Relaxed structures from a DFT study of the reaction SiH2Cl2* → SiH2Cl* + Cl* on Si-terminated NbSi2(10-12) precovered with 9.1 Cl per nm²

They can include metastable forms and reference structures, such as a clean host or a free molecule. Learned potentials proposed many of the starting structures, and made any amorphous part.

A slab (Cl14Nb27Si60), relaxed in rev-vdW-DF2 with the first 45 atoms held:
101
Lattice="14.3393 0 0 -4.658 10.7008 0 0 0 25" pbc="T T F"
Si 10.837 1.617 6
Si 6.56 2.243 6.037
Si -0.275 5.184 6
Si 9.787 5.81 6.037
Si 2.952 8.751 6
Si -1.325 9.377 6.037
Si 13.782 0.504 6.487
Si 2.67 4.071 6.487
Si 5.897 7.638 6.487
Nb 8.364 0.541 6.881
Si 4.105 1.081 6.863
Nb 11.592 4.108 6.881
Si 7.332 4.648 6.863
Nb 0.479 7.674 6.881
Si 10.559 8.215 6.863
Nb 0.284 2.986 7.313
Nb 3.511 6.553 7.313
Nb 6.738 10.12 7.313
Nb 1.702 0.082 7.744
Nb 4.929 3.648 7.744
Nb 8.156 7.215 7.744
Si 9.119 3.031 7.763
Si -1.993 6.598 7.763
Si 1.234 10.165 7.763
Si 12.238 1.901 8.138
Si 1.126 5.468 8.138
Si 4.353 9.035 8.138
Si 6.803 2.023 8.588
Si 2.526 2.649 8.626
Si 10.03 5.59 8.588
Si 5.753 6.216 8.626
Si -1.082 9.157 8.588
Si 8.981 9.783 8.626
Si 9.748 0.911 9.076
Si -1.364 4.478 9.076
Si 1.863 8.045 9.076
Nb 4.331 0.947 9.47
Si 0.071 1.487 9.451
Nb 7.558 4.514 9.47
Si 3.298 5.054 9.451
Nb 10.785 8.081 9.47
Si 6.525 8.621 9.451
Nb 10.589 3.393 9.901
Nb -0.523 6.96 9.901
Nb 2.704 10.526 9.901
Nb 12.023 0.512 10.294
Nb 0.886 4.051 10.309
Si 8.311 7.042 10.341
Nb 4.11 7.583 10.282
Si -2.796 10.576 10.335
Si 5.1 3.434 10.37
Si 8.23 2.27 10.692
Si 11.368 5.863 10.723
Si 0.323 9.426 10.666
Si 2.683 2.396 11.217
Si 12.88 3.11 11.217
Si 1.735 6.65 11.178
Si 4.982 10.215 11.23
Si 5.95 5.96 11.281
Si 9.207 9.589 11.267
Si -2.167 8.508 11.588
Si 5.726 1.296 11.677
Si 8.922 4.978 11.771
Nb 0.323 1.395 12.043
Nb 3.472 4.924 12.033
Si -0.877 5.471 11.988
Si 10.543 1.819 12.106
Nb 6.761 8.53 12.08
Si 2.476 9.01 12.095
Nb 3.418 0.15 12.425
Nb 9.851 7.389 12.482
Nb 6.58 3.677 12.574
Nb 7.984 0.849 12.82
Nb 0.012 7.937 12.775
Si 12.336 0.251 12.867
Si 4.452 8.06 12.864
Nb 11.24 4.467 12.996
Si 4.141 2.699 13.127
Si 1.125 5.47 13.181
Si -3.579 9.814 13.204
Si 8.994 3.123 13.308
Si 7.508 6.469 13.33
Si 1.453 3.243 13.634
Si -2.23 7.065 13.636
Si 1.11 10.135 13.678
Si 12.809 2.445 13.755
Cl 3.862 6.354 14.103
Si 6.408 9.192 14.621
Cl 6.781 2.12 14.716
Cl 6.571 5.138 14.74
Cl 3.653 1.27 14.762
Cl 9.492 0.101 14.902
Cl 0.907 6.792 14.928
Cl 9.093 6.968 14.933
Cl 9.785 3.728 15.162
Cl -2.088 5.542 15.219
Cl 1.713 3.502 15.74
Cl 1.433 9.874 15.746
Cl 12.972 2.368 15.836
Cl 7.985 9.942 15.799
Cl 5.587 7.988 16.154
